DFT results

## double perovskite BiLuBa₂O₆
HSE results
calculated least direct gap: 3.45 eV